Compound & Symmetry & Case & Method & Remark & Result \\
\hline
dissociation of adsorbed O$_{2}$ into 2 O adatoms on Ir(111) at an acetylacetonate coverage of 3.1 nm⁻² & - & 1.61 nm² cell, acac: acetylacetonate & rev-vdW-DF2 & this method missed its lab check on clean surfaces' barriers; the layer rearranges into a lower form than its reference; an adsorbed state may be short-lived; the layer has a lower arrangement that the search missed; counts from the reactant's rearranged layer; the search may have missed a lower arrangement of the layer & E$_{TS}$ − E$_{IS}$, with the adsorbed reactant as initial state 0.05 eV \\
dimolybdenum carbide & No. 60 & germanium hopping between interstitial positions, cell edges ordered a < c < b & r2SCAN & - & germanium Bader net charge in the minimum-energy state -0.25 e; Ge magnetic moment in the lowest-energy configuration 0 μ_B; ground-state relaxation volume 16.2 Å^3; shortest Ge-Mo distance in the lowest-energy state 2.36 Å; shortest Ge-C distance in the lowest-energy state 2.37 Å \\
thermal ALD of CuAl2 on Al/Cu-terminated θ-CuAl2(101) from Cu(hfac)(cod), then AlH(CH3)2 & - & doses: 10 Pa for 2 s then 100 Pa for 10 s, with 5 s purges, cod: 1,5-cyclooctadiene, hfac: hexafluoroacetylacetonate & a mean-field microkinetic model on RPBE//rev-vdW-DF2 (worse than guessing on published processes) & this model missed its lab check; the precursor already loosens a ligand as it lands; the model has no sink for the precursor's carbon, so any that stays limits growth; saturation is unsure, as dense layers rebuild the surface; the cycles deposit an excess of the co-reactant's metal, with solid C favoured; the co-reactant alone keeps depositing its own metal & net GPC (Al, 200 °C) 500 atoms/nm²; net GPC (Cu, 200 °C) 0.013 atoms/nm² \\
monoclinic zirconia & No. 14 & titanium-fluorine pair (Ti$_\text{Zr}$–F$_\text{i}$), most favourable atomic arrangement for each defect charge & HSE06 & the supercell may bias an open shell's anisotropy; not checked against measurements & E$_{f}$(strained) − E$_{f}$(unstrained) for q = -2 at E$_{F}$ = E$_{VBM}$, hydrostatic ΔV/V$_{0}$ = -1.5% 12 meV; E$_{f}$(strained) − E$_{f}$(unstrained) for q = -2 at E$_{F}$ = E$_{VBM}$, hydrostatic ΔV/V$_{0}$ = +1.5% 25 meV; change in defect formation energy at -2% biaxial strain in the (001) plane for charge state -2, with the Fermi level at the VBM 117 meV; change in defect formation energy at +2% biaxial strain in the (001) plane for charge state -2, with the Fermi level at the VBM -50 meV; formation energy relative to the unstrained crystal at -1% strain under [100] uniaxial stress, charge -2, Fermi energy at the valence band edge 16 meV; formation energy relative to the unstrained crystal at +1% strain under [100] uniaxial stress, charge -2, Fermi energy at the valence band edge -12 meV \\
gaseous Hf(EtCp)(NMe2)2 & - & name: bis(dimethylamido)(ethylcyclopentadienyl)hafnium & G0W0@ωB97X-D3(BJ)//ωB97X-D3(BJ) & not checked against measurements & binding energy of occupied level 13, counted from the highest, with levels of like energy grouped 14.5 eV; binding energy of occupied level 14, counted from the highest, with levels of like energy grouped 14.7 eV; binding energy of occupied level 15, counted from the highest, with levels of like energy grouped 15.1 eV; binding energy of occupied level 16, counted from the highest, with levels of like energy grouped 15.6 eV; binding energy of occupied level 17, counted from the highest, with levels of like energy grouped 16.7 eV; binding energy of occupied level 18, counted from the highest, with levels of like energy grouped 17.6 eV \\
Y,H-codoped polar orthorhombic Hf$_{0.5}$Zr$_{0.5}$O$_{2}$ (Pca2₁) with Y on 6.25% of cation sites and H on 3.12% of anion sites & - & zero stress, one Hf$_{15}$Zr$_{15}$Y$_{2}$O$_{62}$H$_{2}$ special quasirandom structure (SQS) & r2SCAN+rVV10 & - & mass density 8.019 g cm⁻³; effective polar optical phonon frequency 313 cm^-1 \\
wurtzite aluminum nitride & No. 186 & sulfur-zirconium pair (SN–ZrAl), most favourable atomic arrangement for each defect charge & r2SCAN & not checked against measurements & relaxation volume of the defect with charge 0 22.4 Å^3; dE_f/dε for biaxial strain in the (001) plane, tension positive, q = 0 -475 meV/%; ∂E$_{form}$/∂ε for [100] uniaxial loading with free lateral relaxation, tensile strain positive, charge 0 -170 meV/% \\
Hf$_{0.75}$Zr$_{0.25}$O$_{2}$:Sc (Pca2₁, 6.25% cation-site substitution, 1.56% of O sites vacant for charge balance) & - & zero external stress, single Hf$_{23}$Zr$_{7}$Sc$_{2}$O$_{63}$ SQS cell, lowest-lying free (unconstrained) switching path found, 32-f.u. cell & r2SCAN & not checked against measurements & energy barrier to polarisation reversal, ΔE$_{b}$ 54.6 meV per formula unit \\
the gas-phase addition WO2Cl2 + H2S → WO(OH)(SH)Cl2 & - & - & CCSD(T)//ωB97X-D3(BJ) & not checked against measurements & molar reaction enthalpy Δ$_{r}$H at T = 298 K -2.2 kJ/mol \\
a 5-atom Pd cluster on Si(111), with one CH3 on each top Si atom & - & lowest flat-lying form & r2SCAN+rVV10 & an atom lies within the surface; the lowest form lies wholly beneath the top layer; the flat form isn't level & r$_{min}$(Pd-Pd) within the cluster 2.85 Å; closest contact with a surface Si atom 2.27 Å; net spin magnetisation of the cluster by Hirshfeld partitioning 0.0 μ_B; adhesion energy relative to the free cluster frozen in its supported geometry (positive = bound) 13.50 eV \\
polar o-Hf$_{0.25}$Zr$_{0.75}$O$_{2}$ with 6.25% of the cations replaced by Si & - & zero stress, one Zr$_{23}$Hf$_{7}$Si$_{2}$O$_{64}$ special quasirandom structure (SQS) & r2SCAN+rVV10 & a more distorted form of the stress-free polar phase is lower & effective CN of O 3.1; mean bond length of oxygen atoms 2.087 Å \\
the transition state of the gas-phase protolysis SiHI2OH + H2O → SiI2(OH)2 + H2 & - & singlet path & ωB97X-D3(BJ) & - & absolute value of the imaginary frequency 1376 cm^-1; d(Si–H) of the additional bond between the reactants 1.85 Å; Mayer bond order (MBO) of the additional Si–H bond linking the reactants 0.18; Σq_Hirshfeld (atoms of reactant 1) -0.16 e \\